Formula; Method; Remark; Calculated band gap energy by the Tauc method [eV]
amorphous Ag₁₁Ge₂₀Se₄₇S₂₂ (at.%); r2SCAN with HSE06's shift; "a learned potential made the glass; this method failed a lab check: Tauc gap, between like materials"; 1.318
amorphous Ge₂₆Sb₁₇Se₅₇ (at.%); r2SCAN with HSE06's shift; "a learned potential made the glass; this method failed a lab check: Tauc gap, between like materials"; 1.312